{"compound": "MgY2Ni4Ge3", "space_group": "P-4m2", "method": "r²SCAN+rVV10", "calculated electronic band gap [eV]": 0.00}
{"compound": "IrAgCu2Al4", "space_group": "P3m1", "method": "MACE-MPA-0 (machine-learned potential)", "frequency of the lowest Γ-point optical mode (negative values denote imaginary frequencies) [cm^-1]": 59.39}
{"compound": "C4H9NO2Te", "space_group": "P-1", "method": "G0W0+BSE", "lowest direct exciton binding energy [eV]": 1.726, "energy of the lowest optically active exciton [eV]": 3.355, "refractive index n at 589 nm with electron-hole interaction": 1.780}
{"compound": "Sr3Ag2Zn2Sb4", "space_group": "P-3m1", "method": "LDA", "cell volume per atom [Å3/atom]": 26.4}
{"compound": "wolframite indium orthotantalate", "space_group": "P2/c", "system": "-2% biaxial strain in the (010) plane", "method": "PBEsol", "electron band mass [m_e]": 1.02}
{"compound": "Ag2Sn3GeAs6", "space_group": "P1", "method": "LDA", "remark": "doubtful: it includes the strain energy of another functional's geometry", "ΔH_f [eV per atom]": 0.07}
{"compound": "NaLa2TlTe4", "space_group": "P2/m", "method": "r²SCAN", "ΔH_f [eV per atom]": -1.51}
{"compound": "W5Mo", "space_group": "C2/m", "system": "+3.6% biaxial strain in the (100) plane, other dimensions held", "method": "EAM (force field)", "energy relative to the unstrained structure [meV per atom]": 81.53, "avg. in-plane stress (+ = tension) [GPa]": 20.86}
{"compound": "Ba2SrTa2O8", "space_group": "R-3m", "method": "SOGGA", "remark": "doubtful: it includes the strain energy of another functional's geometry", "ΔH_f [eV per atom]": -2.94}
{"compound": "CaLaLiIn", "space_group": "P4/nmm", "method": "PBEsol", "D(E) averaged from about 0.4 eV below to about 0.4 eV above E_F [states/eV per atom]": 0.920, "ΔE vs. F-43m order [meV per atom]": 28.61}
{"compound": "Sr2MoO5", "space_group": "C2", "method": "CHGNet 0.3.0 (machine-learned potential)", "frequency of the lowest Γ-point optical mode (negative values denote imaginary frequencies) [cm^-1]": 106.9}
{"compound": "Ru2AgCu5", "space_group": "P3m1", "method": "PBEsol", "remark": "doubtful: the average over energy may be far from the value at the Fermi level itself, and can even change the other way", "D(E) averaged from about 0.2 eV below to about 0.2 eV above E_F [states/eV per atom]": 0.819}
{"compound": "Ti5FeSn2O", "space_group": "Cm", "method": "HSE06", "largest on-site spin moment [μB]": 3.133}
{"compound": "PbTiSe3", "space_group": "Pm-3m", "method": "TPSS", "cell volume per atom [Å3/atom]": 24.8}
{"compound": "ZrMnGe", "space_group": "P-62m", "method": "PET-OMat-S (machine-learned potential)", "remark": "without LO-TO splitting", "ω_max(Γ) [cm^-1]": 281}
{"compound": "AlO", "space_group": "P41212", "system": "on the lattice of GaO", "method": "r²SCAN", "hole effective mass m_h* harmonically averaged over directions [m_e]": 1.995, "modulus of rigidity (Hill average) [GPa]": 45.38, "Young's modulus (Voigt–Reuss–Hill average) [GPa]": 115.2, "c11 [GPa]": 110.4, "c12 [GPa]": 67.69}